DFT results

a Si vacancy near the interface of SiO2 on 4H-SiC(1-100), 2.1 Å into the 4H-SiC from interface 2, at a site bonded to 4 C; r2SCAN (remark: one site in one model; one charge is only metastable; the same calculation in HSE06 missed its lab check); transition level above valence band of 4H-SiC (-2/-3) 2.79 eV